Relaxed structures from a DFT study of randomly placed Ru atoms on Zr sites in ZrN (Fm-3m); 12.0 per 100 lattice sites, or 24% of the Zr sites

They can include metastable forms, forms that only their symmetry keeps from distorting, and reference structures, such as a clean host or a free molecule. Many lattices were held, and may come from another functional. Learned potentials proposed many of the starting structures, and made any amorphous part.

A periodic cell (104 N, 25 Ru and 79 Zr atoms), relaxed in PBEsol with the lattice free:
208
Lattice="6.769 -9.0217 6.7408 -11.3006 -6.742 0.0509 4.5598 -6.7237 -11.2257" pbc="T T T"
N -4.54 -15.797 -9.002
Zr -0.068 -13.48 -8.984
N -4.449 -11.154 -9.003
N 0.018 -11.2 -8.993
N 2.279 -8.938 -9.002
N 4.522 -6.765 -9.001
Zr 2.213 -6.661 -9.032
N -2.254 -13.516 -8.905
Zr -4.426 -13.436 -8.883
Zr 2.214 -11.215 -8.905
Zr 0.003 -8.963 -8.878
Zr 4.575 -8.988 -8.923
N -2.204 -8.854 -8.908
Zr -2.251 -11.209 -8.843
N 6.935 -11.344 -7.078
Ru -4.798 -11.729 -6.858
Zr 2.238 -13.454 -6.752
N 4.662 -13.445 -6.756
Ru 2.364 -8.944 -6.809
Ru -2.206 -18.079 -6.734
N 0.034 -17.989 -6.719
Zr -0.114 -15.796 -6.69
N 2.278 -15.687 -6.677
N -4.463 -13.749 -6.676
N -0.018 -13.536 -6.739
Ru 0.139 -11.306 -6.725
Zr 4.715 -11.261 -6.652
N -6.869 -11.169 -6.678
N 2.385 -11.171 -6.735
N 0.142 -9.041 -6.695
N 4.609 -9.026 -6.738
N -4.482 -8.927 -6.7
N 2.293 -6.759 -6.733
Zr 4.545 -6.789 -6.704
Zr 2.289 -4.485 -6.732
N -2.218 -15.853 -6.646
Zr -2.299 -13.283 -6.604
N -1.945 -11.122 -6.629
Zr -2.316 -8.906 -6.65
Zr 0.084 -6.706 -6.559
Zr -4.303 -15.956 -6.523
Zr 6.961 -13.327 -6.073
Ru 2.438 -6.419 -4.653
N -2.366 -18.379 -4.603
Ru 4.111 -13.419 -4.648
Zr 2.216 -11.251 -4.55
N -0.047 -11.228 -4.555
N -4.569 -6.787 -4.567
Zr 2.387 -20.217 -4.487
Zr -0.11 -17.984 -4.485
Zr 2.315 -15.625 -4.451
Ru 9.264 -13.689 -4.463
Zr -4.422 -13.456 -4.489
Zr -0.155 -13.509 -4.501
N 2.074 -13.447 -4.544
Zr -6.716 -11.258 -4.496
N 4.377 -11.31 -4.47
Ru -2.259 -11.077 -4.453
N -6.727 -9.005 -4.531
Zr -4.425 -9.013 -4.518
Zr -0.009 -8.979 -4.489
N 2.264 -8.98 -4.545
Zr 4.463 -8.989 -4.523
N -2.21 -8.821 -4.467
N 0.176 -20.25 -4.434
N 6.805 -18.086 -4.398
N 2.267 -17.914 -4.439
Zr 4.628 -17.87 -4.439
N 9.089 -15.845 -4.447
N -4.303 -15.71 -4.406
Ru -2.058 -15.703 -4.422
N 0.098 -15.733 -4.448
N -2.266 -13.181 -4.429
N -4.484 -11.189 -4.444
N 4.649 -6.801 -4.443
N -0.316 -6.739 -4.424
Zr 0.102 -4.571 -4.387
N 2.331 -4.378 -4.436
Ru 6.871 -15.893 -4.316
N 4.655 -15.583 -4.338
Ru 6.334 -10.955 -4.273
Ru -2.4 -6.667 -4.263
N 7.215 -13.842 -4.065
Zr -2.368 -18.034 -2.47
Ru 2.131 -13.424 -2.48
N -0.072 -13.477 -2.303
N 9.222 -13.497 -2.273
Zr 4.515 -11.551 -2.305
N 2.248 -11.254 -2.289
N -4.442 -9.024 -2.273
Zr -2.207 -8.982 -2.261
N 0.013 -9.04 -2.257
Ru -6.663 -8.887 -2.313
Zr -4.545 -6.8 -2.26
Zr 4.532 -6.775 -2.254
N 2.3 -6.695 -2.263
N -4.372 -4.703 -2.313
Ru -0.266 -2.227 -2.268
Zr 0.108 -20.25 -2.192
Zr 2.335 -17.952 -2.156
N -0.018 -17.948 -2.226
Zr -4.525 -15.77 -2.205
N -2.233 -15.812 -2.224
Zr 0.019 -15.661 -2.184
N 2.286 -15.605 -2.228
Zr -2.31 -13.559 -2.231
N -4.524 -13.517 -2.207
N 6.794 -11.399 -2.188
Zr -4.497 -11.262 -2.205
N -2.255 -11.252 -2.2
Zr -0.034 -11.278 -2.244
N -6.707 -11.147 -2.197
N 4.485 -9.051 -2.247
N -8.784 -8.952 -2.172
Zr 2.246 -8.949 -2.233
Zr 0.051 -6.77 -2.227
Zr -2.213 -4.506 -2.231
N 0.114 -4.426 -2.195
N 6.789 -15.723 -2.121
Zr 4.466 -15.375 -2.118
N -2.246 -6.75 -2.133
N -6.733 -6.7 -2.148
Zr 2.411 -4.363 -2.146
Ru 7.089 -13.574 -1.985
N 5.082 -13.475 -1.765
Ru -0.258 -13.559 -0.186
N 2.588 -13.592 -0.185
N -6.956 -8.608 -0.213
Ru 2.356 -15.78 -0.079
Ru -6.551 -11.502 -0.051
Zr 2.214 -11.492 -0.082
Zr -4.684 -9.058 -0.069
Zr -4.68 -4.509 -0.143
N -0.03 -2.242 -0.063
N -2.267 -18.02 0.028
Zr 0.12 -17.984 -0.01
N 0.085 -15.714 0.017
Zr 6.757 -11.366 -0.01
N -4.448 -11.266 0.028
N 0.019 -11.304 -0.004
N 4.521 -11.249 0.011
Zr 4.509 -9.086 0.008
N -2.34 -9.03 -0.007
Zr -0.005 -8.966 -0.002
N 2.264 -9.016 0.02
Ru -9.073 -8.927 -0.008
Zr -11.252 -6.774 0.031
N -4.554 -6.745 -0.017
N 0.043 -6.679 0.04
Zr 2.305 -6.666 0.048
N -2.257 -4.475 0.011
Zr 0.157 -4.411 0.025
N 2.422 -4.333 0.035
Zr -2.366 -2.27 -0.05
N -4.529 -15.805 0.061
Zr -2.278 -15.733 0.089
Zr -4.595 -13.483 0.064
N -2.407 -13.51 0.053
Zr -2.219 -11.277 0.068
N 4.479 -6.921 0.074
Zr -2.23 -6.761 0.063
N -8.999 -6.733 0.099
Ru -6.797 -6.584 0.083
N 4.489 -15.614 0.203
N 6.856 -13.532 0.177
Ru 4.693 -13.379 0.234
N -6.767 -4.356 0.175
N 0.047 -13.569 1.919
Zr -6.959 -9.092 1.907
Zr 2.329 -13.649 2.107
N 2.285 -11.31 2.104
Ru 2.187 -4.631 2.12
N -6.934 -11.243 2.203
N -4.665 -9.008 2.242
Zr -2.246 -17.946 2.347
Zr -0.009 -15.716 2.28
N -4.586 -13.503 2.333
Zr -2.197 -13.523 2.317
Zr 0.039 -11.393 2.316
Zr 4.514 -11.327 2.321
N 6.776 -11.303 2.27
Zr -4.612 -11.244 2.252
N -2.305 -11.245 2.281
Zr 2.221 -9.086 2.278
Zr -2.244 -8.974 2.263
N 0.016 -9.021 2.318
N 4.477 -9.048 2.33
N 2.246 -6.807 2.264
N -2.305 -6.712 2.282
Zr 0.045 -6.725 2.252
Zr 4.402 -6.671 2.306
N -0.041 -4.484 2.282
Zr -4.501 -15.778 2.357
N -2.219 -15.763 2.367
N 4.553 -13.55 2.355
Ru 1.95 -11.781 4.155
N 4.279 -11.265 4.521
Zr -2.244 -11.224 4.516
N -4.547 -15.772 4.594
Zr -2.116 -15.832 4.606
Zr -4.584 -13.467 4.597
N -2.383 -13.525 4.554
N 0.032 -11.055 4.551
Zr 4.434 -9.058 4.571
Zr 0.123 -8.902 4.629
N 4.505 -6.784 4.582
N 2.289 -8.715 4.667
Ru -0.333 -12.999 4.759

A periodic cell (104 N, 25 Ru and 79 Zr atoms), relaxed in PBEsol with the lattice free:
208
Lattice="-11.2241 -0.0365 -6.8922 -4.3636 8.8774 9.0276 4.4556 8.9786 -9.0836" pbc="T T T"
N -6.695 8.779 -13.899
Ru -4.452 8.935 -13.907
N -4.548 8.972 -11.828
N -6.766 11.13 -11.511
N -8.985 4.453 -11.412
Zr -8.916 6.722 -11.446
Zr -4.515 6.723 -11.362
Zr -6.638 8.863 -11.421
Ru -4.62 11.259 -11.407
Zr -2.489 9.025 -11.294
N -0.115 9.015 -11.292
N -6.704 6.696 -11.246
Ru -2.222 6.707 -9.373
N -6.667 13.31 -9.433
N -4.344 11.014 -9.319
Zr -9.018 4.425 -9.194
N -6.723 8.877 -9.203
Zr -6.63 11.116 -9.205
N -8.917 11.174 -9.227
Ru -2.224 11.175 -9.215
N -6.777 4.418 -9.146
N -8.919 6.646 -9.119
N -4.34 6.68 -9.141
Zr -8.973 8.903 -9.142
Ru -4.608 8.983 -9.131
N -2.468 8.966 -9.065
Zr -8.837 13.413 -9.086
Zr -6.561 6.644 -9.033
Zr -0.256 9.019 -9.017
N 2.065 9.053 -9.046
N -4.568 4.543 -7.321
N -2.361 6.663 -7.347
Zr -2.002 13.184 -7.07
Ru -8.992 15.525 -7.108
N -6.702 11.073 -7.008
Zr -4.452 11.09 -6.968
N -4.153 13.285 -6.985
N -9.009 13.371 -6.954
N -6.766 2.195 -6.872
N -9.01 4.409 -6.91
N -6.69 6.658 -6.853
Ru -4.474 6.672 -6.939
N -8.912 8.86 -6.86
Zr -6.602 8.854 -6.935
N -2.159 11.006 -6.926
Zr -8.903 11.114 -6.926
N -6.763 15.628 -6.937
Zr -9.008 2.186 -6.824
Zr -6.715 4.429 -6.821
Zr -8.973 6.631 -6.787
N -11.229 6.714 -6.809
Zr -0.209 6.686 -6.757
N 2.077 6.731 -6.794
Zr -2.482 8.724 -6.782
N -0.073 8.889 -6.796
Zr 2.245 8.909 -6.842
Ru 0.033 11.062 -6.775
N 2.245 11.202 -6.793
Zr -2.504 4.588 -6.686
Ru -6.112 13.559 -6.624
N -4.528 8.863 -6.39
N -9.072 15.654 -4.867
N -4.186 6.689 -4.75
Zr -6.641 11.193 -4.766
Zr -8.91 13.405 -4.805
N -2.131 13.361 -4.813
Zr -6.76 15.598 -4.76
Zr -11.086 2.039 -4.684
N -11.036 4.383 -4.671
Ru -8.748 4.445 -4.719
Zr -6.405 6.665 -4.7
N -11.148 13.387 -4.658
Zr -6.821 2.271 -4.625
N -6.472 4.461 -4.625
Ru -11.014 6.638 -4.61
N -8.798 6.591 -4.616
Zr -8.969 8.88 -4.616
N -6.692 8.916 -4.607
N 2.26 8.971 -4.585
Zr -11.183 11.117 -4.645
N -8.923 11.146 -4.63
N -4.412 11.142 -4.633
Zr -2.189 11.192 -4.581
Zr 2.224 11.222 -4.618
N -6.7 13.4 -4.576
Zr -4.371 13.428 -4.641
N -4.388 15.628 -4.598
N -4.543 2.148 -4.5
N -8.983 2.186 -4.525
Zr -0.028 4.478 -4.508
N -2.258 4.581 -4.475
Ru -2.021 6.749 -4.479
N 0.1 6.717 -4.518
N -11.144 8.834 -4.512
N -2.303 8.882 -4.543
Zr -0.027 8.927 -4.54
N 0.035 11.16 -4.526
Zr 0.074 13.43 -4.531
Ru -11.353 15.534 -4.488
Ru -4.285 4.189 -4.417
Ru -4.512 8.902 -4.36
N -8.914 13.381 -2.566
Ru 0.041 15.717 -2.587
Zr -11.105 4.385 -2.546
N -8.881 4.405 -2.509
Zr -6.646 4.458 -2.458
Zr -13.324 6.592 -2.461
N -6.684 11.18 -2.477
N -6.655 15.684 -2.547
N -11.123 6.675 -2.409
Zr -8.933 6.685 -2.412
N -6.637 6.687 -2.402
Zr -4.356 6.675 -2.414
N -13.294 8.921 -2.378
N -8.868 8.912 -2.362
Zr -6.586 8.922 -2.367
N -11.231 11.077 -2.373
Zr -11.074 13.394 -2.369
N -4.549 13.41 -2.379
N 0.216 13.52 -2.399
N -2.159 15.62 -2.371
N -6.848 2.232 -2.31
N -13.334 4.419 -2.334
Zr -2.301 4.53 -2.266
Zr -0.03 6.696 -2.291
Ru -11.093 8.895 -2.273
Zr -2.23 8.862 -2.293
N 0.008 8.965 -2.292
N -2.22 11.135 -2.347
Zr -8.864 11.163 -2.349
Zr -4.456 11.2 -2.335
Zr -6.76 13.429 -2.284
Zr -4.457 15.602 -2.299
Zr -4.552 2.31 -2.223
N -2.308 2.267 -2.17
Zr -0.032 2.265 -2.192
N -0.034 4.47 -2.19
N -4.422 8.931 -2.159
Zr -0.011 11.246 -2.23
N -4.487 4.503 -2.028
N -2.203 6.713 -2.009
Ru -2.481 13.197 -1.835
N 0.148 15.827 -0.545
Ru -6.678 10.857 -0.325
Ru -8.95 13.323 -0.326
N -6.631 4.368 -0.173
N -13.429 6.622 -0.229
Ru -0.146 0.072 -0.089
Zr -8.905 4.344 -0.114
N -8.866 6.578 -0.132
Zr -6.628 6.584 -0.086
N -4.361 6.685 -0.119
Zr -13.403 8.788 -0.112
Zr -8.899 8.825 -0.097
N -6.669 8.768 -0.064
Zr 0.041 8.932 -0.051
N -13.377 11.05 -0.125
Zr -11.152 11.052 -0.114
N -8.838 11.133 -0.104
Zr -2.19 11.235 -0.085
N -6.78 13.431 -0.098
Zr 0.039 13.61 -0.074
N -0.08 2.312 0.045
Zr -11.098 6.552 0.015
N -11.159 8.824 -0.047
Zr -4.447 8.954 0.029
N -2.202 9.028 -0.02
N -4.489 11.151 -0.028
N 0.031 11.255 0.013
Zr -4.566 13.419 -0.046
N -4.367 15.679 -0.043
Zr -2.037 15.697 -0.017
Zr -2.359 2.323 0.134
Ru -4.485 4.556 0.095
Zr -0.07 4.591 0.141
Ru -2.229 6.859 0.119
N -2.214 13.465 0.137
N -4.572 2.334 0.162
N -2.312 4.636 0.198
Zr -4.25 6.498 2.056
N -13.556 8.733 2.083
N -4.229 4.25 2.221
Zr -8.81 6.594 2.151
N -6.539 6.577 2.165
N -1.94 6.569 2.212
N -4.367 8.826 2.226
Zr -11.189 8.858 2.231
N -8.928 8.891 2.188
Zr -6.623 8.93 2.213
Zr -2.139 8.902 2.222
N -2.189 11.132 2.242
Zr -8.87 11.17 2.193
N -4.512 13.402 2.234
N -6.671 11.246 2.345
Zr -4.464 11.17 2.257
Zr -2.174 13.395 2.277
Ru -2.115 4.438 2.36
N -4.325 6.648 4.27
Zr -4.401 8.874 4.448
Zr -6.537 6.583 4.509
Zr -8.857 8.837 4.468
N -11.105 8.872 4.456
N -6.625 8.887 4.53
N -4.445 11.1 4.538
Ru -2.208 11.166 4.479
Zr -6.703 11.146 4.563
N -4.394 8.888 6.746
Zr -6.587 8.868 6.849

A periodic cell (104 N, 25 Ru and 79 Zr atoms), relaxed in PBEsol with the lattice free:
208
Lattice="0.025 -8.9799 9.0448 -4.5002 9.0212 9.0733 -13.4536 -2.2232 -2.2766" pbc="T T T"
Zr -13.384 -2.219 -2.237
N -8.809 -2.272 -0.051
N -13.371 -2.215 -0.016
Zr -8.872 -0.063 0.035
N -11.103 0.008 0.047
Zr -11.096 -2.274 0.079
Ru -6.702 -1.994 0.17
N -9.033 -4.417 1.828
Zr -6.963 -4.403 2.141
Zr -4.563 -2.26 2.21
N -2.289 -2.254 2.249
Zr -13.439 -2.234 2.247
Zr -6.741 0.041 2.235
N -8.941 0.384 2.193
N -13.424 -4.516 2.311
Zr -11.108 -4.523 2.288
N -11.159 -2.247 2.29
N -6.876 -2.203 2.325
Zr -0.01 -2.205 2.266
N -4.533 -0.115 2.268
N -13.396 0.044 2.274
Zr -11.052 -0.046 2.331
Zr -2.203 0.014 2.29
N -11.246 2.274 2.27
Ru -4.059 1.844 2.378
Ru -9.054 -2.396 2.759
Ru -9.022 0.204 4.267
N -6.845 -0.005 4.408
N -13.43 2.308 4.375
N -8.984 2.356 4.412
Zr -6.752 -6.702 4.49
Zr -4.531 -4.567 4.532
N -6.745 -4.464 4.514
Zr -2.272 -2.262 4.475
Zr -11.157 -2.241 4.542
N -15.56 0.023 4.535
Zr -11.169 2.219 4.525
Zr -6.74 2.241 4.486
Zr -2.298 2.242 4.514
Zr -15.667 2.307 4.529
N -4.551 2.313 4.505
N -11.222 4.478 4.512
Zr -4.465 4.479 4.502
Zr -13.38 -8.973 4.635
Zr -11.19 -6.766 4.552
N -13.508 -6.741 4.572
Zr -13.511 -4.543 4.609
N -11.247 -4.493 4.612
N -2.27 -4.536 4.571
N -4.567 -2.265 4.562
N -13.438 -2.225 4.594
Zr -6.823 -2.167 4.592
N -11.14 0.018 4.558
N -2.263 -0.002 4.592
Zr -13.426 0.063 4.629
Zr -4.54 0.105 4.592
N -8.965 -6.789 4.727
Zr -8.954 -4.546 4.655
N -15.659 4.532 4.676
N -8.974 -2.39 4.781
Ru -4.427 -6.731 6.626
Ru -13.559 2.242 6.553
N -6.65 -6.767 6.734
N -2.297 -2.314 6.689
N -11.25 -2.247 6.735
Ru -11.384 -0.088 6.709
N -11.34 2.235 6.739
N -6.911 2.394 6.704
Ru -4.104 2.582 6.726
N -13.422 4.446 6.672
Zr -6.759 4.507 6.734
Ru -11.161 -9.055 6.752
N -8.89 -9.029 6.825
N -13.366 -8.855 6.799
N -11.166 -6.805 6.819
N -2.226 -6.799 6.812
Zr -8.896 -6.749 6.832
N -9.07 -4.509 6.841
Ru -6.861 -4.548 6.753
N -6.767 -2.397 6.821
Zr -9.021 -2.107 6.837
N -4.401 -0.251 6.792
N -13.557 0.041 6.831
N -9.246 0.01 6.797
Zr -2.28 -0.019 6.826
Zr -15.82 0.05 6.815
Zr -9.06 2.176 6.771
N -15.724 2.267 6.808
N -9.006 4.513 6.756
Zr -11.226 4.611 6.797
N -4.481 4.63 6.77
N -15.629 6.731 6.771
Zr -13.351 6.748 6.82
Zr -9.023 6.767 6.817
Ru -13.337 -6.597 6.851
N -4.673 -4.654 6.887
Zr -11.305 -4.499 6.868
Zr -2.297 -4.527 6.859
N -13.563 -4.45 6.864
Zr -4.54 -2.394 6.872
Zr -13.467 -2.218 6.896
Ru -6.177 0.608 6.925
Zr -15.59 4.468 6.877
N -11.188 6.795 7.028
N -4.422 -6.647 8.717
N -13.5 2.264 8.659
Ru -10.999 -2.477 8.779
Ru -2.231 -2.085 8.768
Ru -13.472 4.616 8.843
Zr -13.331 -8.973 8.982
N -2.175 -8.92 8.995
N -6.627 -8.828 9.01
N -8.885 -6.723 8.981
Zr -6.532 -6.57 9.009
N -6.735 -4.427 8.972
N -2.28 -4.379 9.028
N -11.291 0.046 9.005
Zr -4.52 0.171 9.011
N -9.073 2.244 8.999
Zr -11.385 2.295 9.015
Zr -6.728 2.274 9.006
Zr -8.959 4.533 9.033
N -6.748 4.532 9.019
Zr -4.543 4.453 9.026
N -11.292 4.584 9.024
N -8.987 6.827 9.031
Zr -4.404 -8.909 9.056
Zr -11.16 -6.746 9.072
Zr -2.331 -6.668 9.095
N -13.422 -6.646 9.056
N -11.241 -4.551 9.099
Zr -9.002 -4.439 9.113
Ru -4.531 -4.43 9.086
Zr -13.49 -4.299 9.143
Ru -15.846 -2.187 9.111
N -13.784 -2.174 9.104
N -8.867 -2.197 9.093
Zr -6.684 -2.205 9.066
N -4.424 -2.194 9.064
Zr -13.403 -0.077 9.111
N -15.784 0.04 9.075
Zr -9.05 0.01 9.062
N -6.78 -0.003 9.074
N -2.28 0.037 9.121
Zr -15.585 2.317 9.133
N -15.682 4.517 9.089
Zr -6.703 6.801 9.092
N -4.432 6.768 9.053
N -15.669 -4.412 9.446
N -4.535 2.298 9.508
N -11.001 -2.197 10.812
Ru -9.015 -6.528 11.089
N -6.836 -6.668 11.221
Zr -2.218 -4.419 11.158
N -15.584 -2.354 11.22
Ru -13.457 -2.257 11.229
Zr -4.272 -2.109 11.229
Zr -15.7 0.01 11.225
N -11.281 2.295 11.238
Zr -9.086 2.327 11.239
N -15.647 -6.704 11.282
Zr -13.428 -6.722 11.262
N -2.055 -6.613 11.294
N -13.493 -4.478 11.327
Zr -6.687 -4.455 11.302
N -4.443 -4.286 11.321
Zr -11.15 -4.214 11.319
N -8.927 -4.246 11.297
N -6.576 -2.192 11.303
Ru -8.797 -2.037 11.27
Zr -11.259 -0.185 11.35
N -13.498 -0.148 11.282
Zr -6.785 0.029 11.288
N -9.008 0.102 11.301
N -4.584 0.144 11.329
N -15.71 2.213 11.331
N -6.8 2.27 11.322
N -9.071 4.535 11.341
Zr -6.718 4.493 11.332
N -4.448 4.542 11.341
Ru -15.755 -4.474 11.521
Ru -4.582 2.337 11.562
Ru -13.437 2.62 11.81
N -6.7 -4.455 13.524
Zr -13.377 -4.405 13.481
Zr -8.98 -4.399 13.507
Zr -15.581 -2.239 13.504
N -13.374 -2.207 13.53
N -9.041 -2.196 13.517
Zr -6.73 -2.182 13.517
Zr -13.421 0.068 13.493
Zr -4.485 0.081 13.535
N -9.017 2.258 13.46
N -4.486 -2.167 13.563
N -11.208 -0.052 13.58
N -15.659 -0.01 13.592
Zr -8.994 0.048 13.565
N -6.705 0.027 13.582
Zr -4.528 4.477 13.571
Zr -6.77 2.241 13.654
Ru -11.282 -2.353 13.754
N -4.49 2.28 13.787
N -6.695 -2.173 15.821
Zr -4.439 -2.167 15.839
Zr -11.118 -0.021 15.823
Ru -6.548 0.003 15.847
N -4.333 0.043 15.848
N -8.787 0.061 15.82
